Simulation summary

formula; case; theory; result
Pt2SeTe; isolated sheet; LDA; DOS within ~0.2 eV of EF 0.616 states/eV per atom
B2S2Te; isolated sheet, double layer, interlayer rotation 180°, S at the B top site; PBE+D3(BJ); work function 3.67 eV